We ran PBEsol on NiAs-type SnCu (P63/mmc) (-3% uniaxial strain along [0001]) and found that its electronic density of states near the Fermi level (within about 0.2 eV) is 0.315 states/eV per atom, its ⟨vF⟩ is 11.80 10⁵ m/s and its uniaxial stress (+ tensile, − compressive) is -4.944 GPa. When intermetallic AgPd2Au (Cmmm, #65) is calculated with PBE, the electronic density of states near the Fermi level (within about 0.2 eV) is 0.578 states/eV per atom and the ⟨vF⟩ is 5.840 10⁵ m/s. When WSbBr (P-6m2) is calculated with LDA, the electronic density of states near the Fermi level (within about 0.2 eV) is 0.808 states/eV per atom. We ran r²SCAN on TaC (tantalum carbide) (Fm-3m, #225) (on the lattice of VC) and found that its electronic density of states near the Fermi level (within about 0.2 eV) is 0.243 states/eV per atom and its ⟨vF⟩ is 11.55 10⁵ m/s. When SnSiGe2 (R3m) (-3% biaxial strain in the (0001) plane, other dimensions held) is calculated with PBEsol, the electronic density of states near the Fermi level (within about 0.2 eV) is 0.107 states/eV per atom, the energy relative to the unstrained structure is 23.98 meV per atom and the average in-plane stress (σxx + σyy)/2 (tensile > 0) is -5.273 GPa. We ran TPSS on rutile WO2 (P42/mnm) and found that its electronic density of states near the Fermi level (within about 0.2 eV) is 0.289 states/eV per atom. When intermetallic Ta2Ag (I4/mcm, #140) is calculated with LDA, the electronic density of states near the Fermi level (within about 0.2 eV) is 0.803 states/eV per atom. When a 2D slab of ZrSeTe is calculated with PBEsol, the electronic density of states near the Fermi level (within about 0.2 eV) is 0.270 states/eV per atom. We ran GFN1-xTB (tight binding) on lithium-intercalated graphite (LiC6) (+1.5% biaxial strain in the (0001) plane) and found that its electronic density of states near the Fermi level (within about 0.2 eV) is 0.199 states/eV per atom, its energy relative to the unstrained structure is 13.33 meV per atom and its average in-plane stress (σxx + σyy)/2 (tensile > 0) is 16.16 GPa. When Ta2RuCo (P4/mmm) is calculated with PBE (remark: not the ground state), the electronic density of states near the Fermi level (within about 0.2 eV) is 0.981 states/eV per atom, the ⟨vF⟩ is 2.702 10⁵ m/s, the DOS spin polarization near EF is -14.86 % and the maximum site-projected spin moment is 1.358 Bohr magnetons. We ran optB88-vdW on the cadmium indium tin oxide CdIn2SnO6 (P-6m2, #187) and found that its electronic density of states near the Fermi level (within about 0.2 eV) is 0.096 states/eV per atom. We ran PBEsol on CoPt2NiAl4 (I4mm) (+2% biaxial strain in the (001) plane, other dimensions held) and found that its electronic density of states near the Fermi level (within about 0.2 eV) is 0.415 states/eV per atom, its DOS spin polarization near EF is 4.03 %, its maximum site-projected spin moment is 0.706 Bohr magnetons and its average in-plane stress (σxx + σyy)/2 (tensile > 0) is 6.745 GPa. We ran PBEsol on intermetallic Au4InSn (C2, #5) and found that its electronic density of states near the Fermi level (within about 0.2 eV) is 0.308 states/eV per atom. When intermetallic RhCuAl2 (Fm-3m, #225) (+3.38% shear strain between [001] and [110]) is calculated with AM05, the electronic density of states near the Fermi level (within about 0.2 eV) is 0.351 states/eV per atom, the ⟨vF⟩ is 8.459 10⁵ m/s, the energy relative to the unstrained structure is 4.916 meV per atom and the shearing stress is 3.686 GPa. When CdIn2GeO6 (P-6m2, #187) is calculated with r²SCAN, the electronic density of states near the Fermi level (within about 0.2 eV) is 0.072 states/eV per atom. When intermetallic NbMoPt6 (P-6m2, #187) (+2% uniaxial strain along [0001]) is calculated with r²SCAN, the electronic density of states near the Fermi level (within about 0.2 eV) is 0.511 states/eV per atom, the energy relative to the unstrained structure is 6.054 meV per atom and the uniaxial stress (+ tensile, − compressive) is 6.269 GPa. We ran LDA on WCrP2Br2 (P-6m2, #187) (on the lattice of WMoP2Br2) and found that its electronic density of states near the Fermi level (within about 0.2 eV) is 1.122 states/eV per atom, its DOS spin polarization near EF is 33.02 % and its maximum site-projected spin moment is 1.858 Bohr magnetons. When intermetallic Fe2CoCu (Cmmm, #65) is calculated with PBEsol (remark: doubtful), the electronic density of states near the Fermi level (within about 0.2 eV) is 0.789 states/eV per atom. We ran r²SCAN on intermetallic LaCu2 (P6/mmm, #191) (at 3 GPa) and found that its electronic density of states near the Fermi level (within about 0.2 eV) is 0.556 states/eV per atom and its ⟨vF⟩ is 5.810 10⁵ m/s. We ran LDA on intermetallic Ta2WRu (P4/mmm, #123) (+3% uniaxial strain along [110], other dimensions held) and found that its electronic density of states near the Fermi level (within about 0.2 eV) is 0.472 states/eV per atom. We ran PBE on NiAs-type MoN (P63/mmc) and found that its electronic density of states near the Fermi level (within about 0.2 eV) is 0.477 states/eV per atom and its ⟨vF⟩ is 6.823 10⁵ m/s. When intermetallic WNiCuAl (P4mm, #99) (on the lattice of TiNiCuAl) is calculated with WC, the electronic density of states near the Fermi level (within about 0.2 eV) is 0.590 states/eV per atom and the ⟨vF⟩ is 4.366 10⁵ m/s. When the titanium tantalum vanadium silicide TiTaVSi6 (P2, #3) (+1% uniaxial strain along [010]) is calculated with vdW-DF-cx, the electronic density of states near the Fermi level (within about 0.2 eV) is 0.301 states/eV per atom. We ran r²SCAN on the lead cadmium sulfide PbCdS2 (P4/mmm, #123) and found that its electronic density of states near the Fermi level (within about 0.2 eV) is 0.097 states/eV per atom.